r²SCAN predicts that 3R-AgInO2 has an electronic permittivity by r2SCAN of 5.08.
HSE06 predicts that orthorhombic Mg2CdS3 (Cmc2_1) has a calculated band gap of 3.70 eV.
r²SCAN predicts that pyrochlore Sc2Ge2O7 has a volume of 10.1 Å³ per atom.
HSE06+D3 predicts that tetragonal ScGa3(NO2)4(NO3)16 (I-4) has a volume of 13.2 Å³ per atom.